First-principles data

According to rev-vdW-DF2//r2SCAN+rVV10, HF-loaded (2.0 per nm²) GaN(10-10) with one F bound to each top Ga and one H bound to each top N (cell area 0.99 nm²) has a shift of the vacuum level from the unmodified surface (against the potential deep in the slab) of 0.14 eV.
At the HSE06//r2SCAN+rVV10 level, hydroxylated monoclinic ZrO2(001), with 7.5 bridging OH per nm², after replacing 1.9 OH per nm² by Cl (1.07 nm² cell) shows a shift of the vacuum level from the unmodified surface (against the potential deep in the slab) of 0.65 eV.
At the HSE06//r2SCAN+rVV10 level, Si0.5Ge0.5(100)-(2×1), with one H on each dimer atom, after adsorbing 3.3 HF per nm² (1.23 nm² cell) (remark: a rebuilt layer, which a real surface needn't reach; one random arrangement of the alloy; r2SCAN+rVV10 missed its lab check on level shifts) shows a shift of the vacuum level from the unmodified surface (against the potential deep in the slab) of 0.54 eV.
According to HSE06//r2SCAN+rVV10, a rearranged form of amorphous Ta2O5 with OH, after adsorbing 3.1 HCl per nm² (1.27 nm² cell) (remark: one patch of a glass that a learned potential made; the starting surface has a lower form) has a shift of the vacuum level from the unmodified surface (against the potential deep in the slab) of 1.13 eV.
According to rev-vdW-DF2//r2SCAN+rVV10, rearranged fluorinated h-La2O3(0001) (with F) plus 5.0 nm⁻² of adsorbed HF (cell area 1.20 nm²) (remark: a rebuilt layer, which a real surface needn't reach) has a shift of the vacuum level from the unmodified surface (against the potential deep in the slab) of -0.54 eV.
At the rev-vdW-DF2//r2SCAN+rVV10 level, 4H-SiC(0001), with one H on each top Si atom, after adsorbing 3.1 HCl per nm² (0.98 nm² cell) (remark: a rebuilt layer, which a real surface needn't reach; on the hexagonally stacked one of this polytype's two terraces; r2SCAN+rVV10 missed its lab check on level shifts) shows a shift of the vacuum level from the unmodified surface (against the potential deep in the slab) of 0.07 eV.
According to rev-vdW-DF2//r2SCAN+rVV10, Cl-substituted TiO2-terminated tetragonal SrTiO3(001), initially bare, with 2.5 O per nm² each swapped for 2 Cl (cell area 1.21 nm²) has a shift of the vacuum level from the unmodified surface (against the potential deep in the slab) of 1.55 eV.
At the RPBE//r2SCAN+rVV10 level, originally adsorbate-free Si(100) with buckled dimer rows in p(2×2) order, with 6.8 I nm⁻² added by adsorption (cell area 1.18 nm²) (remark: r2SCAN+rVV10 missed its lab check on level shifts) shows a shift of the vacuum level from the unmodified surface (against the potential deep in the slab) of 0.07 eV.